| formula | system | functional | remark | result |
|---|---|---|---|---|
| rearranged model of OH-containing a-Al2O3 with HF adsorbed at an areal density of 1.8 nm⁻² | removal of one surface atom as H2O(g), surface area of 1.11 nm² per cell | rev-vdW-DF2//r2SCAN+rVV10 | not checked against measurements; a rebuilt layer, which a real surface needn't reach; an upper bound; one patch of a glass that a learned potential made | minimum removal energy over the sites sampled, any ligands coming from the surface 1.04 eV |
| GaN capped with Si3N4 on its polar surfaces | N atom (bonded to 1 N at 1.61 Å and 2 Si at 1.69 to 1.78 Å; 0.0 Å from the defect's centre; 3.6 Å into the amorphous Si3N4 from the interface at the Ga face (0001) of GaN) at an N dangling bond (backed by two Si) (charge +1; 3.6 Å into the amorphous Si3N4 from the interface at the Ga face (0001) of GaN) in a stack | HSE06 ΔSCF | atoms' shifts narrowly missed their lab check; one small model of the interface | N 1s core-level shift relative to the same atom in the defect-free structure 1.31 eV |